- ordered Hg₀.₅Zn₀.₅Se (P3m1), neutral interstitial mercury, 48-atom supercell, elemental reference states: r2SCAN+D3(BJ) (remark: doubtful: it includes the strain energy of another functional's geometry) defect formation energy 1.15 eV
- Ni₄YSb₂ (P4₂/mnm), neutral vacant antimony site, 28-atom supercell, elemental reference states: r2SCAN defect formation energy 2.18 eV
- SnSi8C (P1), neutral Si vacancy (site 8 of 8), 30-atom cell, from the pure elements: r2SCAN defect formation energy 3.77 eV
- LaYNiCu (Amm2), neutral Y vacancy, 24-atom cell, from the pure elements: LDA (remark: doubtful: it includes the strain energy of another functional's geometry) defect formation energy 2.76 eV
- Zr₄Mg₂CN (P3̄m1), neutral vacant nitrogen site, 32-atom supercell, elemental reference states: HSE06 (remark: doubtful: it includes the strain energy of another functional's geometry) defect formation energy 4.04 eV
- Zn₄Pt₃La₂Mg (P4̄m2), neutral interstitial zinc, 30-atom supercell, elemental reference states: PBEsol defect formation energy 0.85 eV
- Ni₃PdLaB (P6/mmm), neutral palladium antisite on the lanthanum site (18-fold site), 36-atom supercell, elemental reference states: PBEsol defect formation energy 1.56 eV
- GaIn₂Zr (P4/mmm), neutral vacant gallium site, 32-atom supercell, elemental reference states: MACE-MPA-0 (machine-learned potential) defect formation energy 0.76 eV
- LaIr2Al3 (Cmcm), neutral Al-on-La antisite, 24-atom cell, from the pure elements: OFR2 (remark: doubtful: it includes the strain energy of another functional's geometry) defect formation energy 2.87 eV
- SnHf₄C₂As (P6̄m2), neutral vacant carbon site, 32-atom supercell, elemental reference states: r2SCAN defect formation energy 3.55 eV
- Ti5Ru4Pd (P4/mmm), neutral Ti vacancy (site 2 of 3), 40-atom cell, from the pure elements: PBEsol defect formation energy 3.42 eV
- Sc₂MgGeO₆ (R3), neutral interstitial oxygen, 40-atom supercell, elemental reference states: WC (remark: doubtful: it includes the strain energy of another functional's geometry) defect formation energy 1.53 eV
- BaAg8Te6 (R-3), neutral Ag vacancy (7-fold site), 30-atom cell, from the pure elements: r2SCAN defect formation energy 0.43 eV
- Ga₂ZnS₂Te₂ (P1), neutral vacant sulfur site (site 2 of 2), 35-atom supercell, elemental reference states: PBEsol defect formation energy 2.53 eV
- AgPd₉Pt₂ (P4/mmm), neutral oxygen interstitial, 24-atom supercell, elemental reference states: SevenNet-l3i5 (machine-learned potential) defect formation energy 0.08 eV
- Ga₄NP₂As (P3m1), neutral gallium antisite on the arsenic site, 32-atom supercell, elemental reference states: HSE06 (remark: doubtful: it includes the strain energy of another functional's geometry) defect formation energy 1.76 eV
- ZnRhRuTi (P4mm), neutral vacant titanium site, 32-atom supercell, elemental reference states: PBEsol defect formation energy 4.91 eV
- ordered Sn₀.₂Si₀.₈ (Imma), neutral vacant silicon site (site 4 of 4), 50-atom supercell, Si-rich conditions: mBEEF (remark: doubtful: it includes the strain energy of another functional's geometry) defect formation energy 2.48 eV
- La4GeAsS2 (P2/m), neutral As vacancy, 32-atom cell, from the pure elements: HSE06 (remark: doubtful: it includes the strain energy of another functional's geometry) defect formation energy 4.14 eV
- ordered Ga₀.₂₅Al₀.₇₅As (R3m), neutral vacant aluminum site (site 2 of 6), 48-atom supercell, elemental reference states: WC (remark: doubtful: it includes the strain energy of another functional's geometry) defect formation energy 3.94 eV
- Zn₈Ru₃Y₃ (C2/m), neutral interstitial ruthenium, 28-atom supercell, elemental reference states: r2SCAN defect formation energy 1.11 eV
- Mg2IrCuO6 (R3), neutral Mg vacancy (site 1 of 2), 40-atom cell, from the pure elements: PET-OMat-S (machine-learned potential) defect formation energy 6.42 eV
- In2Ga2S3Te (P3m1), neutral Ga-on-Te antisite, 32-atom cell, from the pure elements: r2SCAN+D4 defect formation energy 2.20 eV
- CdSnO2 (Pm), neutral Cd vacancy (site 3 of 3), 24-atom cell, from the pure elements: r2SCAN (remark: doubtful: it includes the strain energy of another functional's geometry) defect formation energy 1.01 eV
- Mo₃Si₄ (I4/mmm), neutral vacant molybdenum site (10-fold site), 35-atom supercell, Si-rich conditions: HSE06 (remark: doubtful: it includes the strain energy of another functional's geometry) defect formation energy 3.44 eV
- NaCdSbS3 (C2/c), neutral S vacancy (4-fold site), 24-atom cell, from the pure elements: r2SCAN defect formation energy 1.97 eV
- BiTlNa₂I₆ (R3), neutral vacant sodium site (site 2 of 2), 30-atom supercell, elemental reference states: PET-OMat-S (machine-learned potential) defect formation energy 2.73 eV
- NbHf₂Se₂Te₄ (P3m1), neutral vacant tellurium site (site 4 of 4), 36-atom supercell, elemental reference states: mBEEF (remark: doubtful: it includes the strain energy of another functional's geometry) defect formation energy 2.80 eV
- AlCu₂Ni (Cm), neutral vacant aluminum site, 36-atom supercell, elemental reference states: PBEsol defect formation energy 1.13 eV
- AlSbSe₄ (C2/m), neutral interstitial aluminum, 36-atom supercell, elemental reference states: r2SCAN+D3(BJ) defect formation energy -2.67 eV
- Cr₂NbSe₆ (C2/m), neutral vacant chromium site, 27-atom supercell, elemental reference states: rVV10 defect formation energy 2.75 eV
- cubic spinel Cr₂CuO₄, neutral copper antisite on the chromium site, 28-atom supercell, elemental reference states: r2SCAN+rVV10 (remark: doubtful) defect formation energy 4.14 eV